## Cd4Zn2SSe5 (space group P3m1), -0.5% biaxial strain in the (0001) plane
PBEsol results
volume: 25.5 Å³/atom

## Zr$_2$CrSi$_6$ (space group C222)
LDA results
density of states within about 0.2 eV of the Fermi level: 0.354 states/eV per atom

## MgZn4O5 (space group R-3m), +1.12% shear strain between [0001] and [11-20]
SevenNet-l3i5 (machine-learned potential) results
energy relative to the unstrained cell: 0.214 meV/atom
shear stress: 0.605 GPa

## CaCu$_2$O$_4$ (space group I4$_1$/a)
r2SCAN results
lattice constant a: 5.717 Å
lattice constant c: 9.426 Å
density: 4.984 g/cm³
mean distance to the nearest neighbour: 1.919 Å
shortest distance from Ca to its first shell of neighbours: 2.425 Å
longest distance from Ca to its first shell of neighbours: 2.461 Å

## AuZn$_3$ (space group Pm$\bar{3}$m), constrained to the AuCu$_3$ lattice
WC results
density of states within about 0.2 eV of the Fermi level: 0.202 states/eV per atom

## MnFeO3 (space group R3c), at 12 GPa
PBE+U results
largest spin moment on one atom: 4.126 μB

## SrCaScIrO$_6$ (space group F$\bar{4}$3m)
PBE results
density of states within about 0.2 eV of the Fermi level: 0.555 states/eV per atom
largest spin moment on one atom: 0.001 μB

## In5PAs4 (space group I-4), -1% biaxial strain in the (001) plane
r2SCAN0 results
calculated smallest direct gap: 1.454 eV

## MnBr$_2$ (manganese(II) bromide), freestanding sheet
PBE results
lowest optical phonon at the zone centre (negative if imaginary): 77.78 cm⁻¹

## B6N5P (space group R32)
rVV10 results
remark: without LO-TO splitting
highest zone-center phonon frequency: 1411 cm-1

## In$_2$VPO$_8$ (space group Amm2), +3.6% isotropic strain within the (001) plane
r2SCAN results
volume: 13.4 Å³/atom

## TlGaPAs (space group P3m1), uniaxial [0001] strain of +1%
PBEsol results
energy relative to the unstrained cell: 0.831 meV/atom
uniaxial stress, positive in tension: 1.140 GPa

## Y$_6$ScGaN$_8$ (space group C2/m), uniaxial [010] strain of -3%
PBEsol results
lattice constant a: 22.02 Å
lattice constant b: 3.247 Å
lattice constant c: 5.920 Å
density: 6.000 g/cm³
mean distance to the nearest neighbour: 2.303 Å
shortest distance from N to its first shell of neighbours: 2.185 Å

## HfMoN$_2$ (space group P$\bar{3}$m1)
PBEsol results
volume: 10.7 Å³/atom

## GeSb$_2$S$_4$ (space group R3m), ε$_{biax}$ = -2.4% in the (0001) plane, all other strains zero
rev-vdW-DF2 results
energy relative to the unstrained cell: 11.14 meV/atom
mean in-plane stress, positive in tension: -3.258 GPa

## Hf$_2$Zr$_5$N$_7$ (space group C2/m), 48% unlike-species pairs, C2/m ordering
PET-OMat-S (machine-learned potential) results
formation energy: -1.82 eV/atom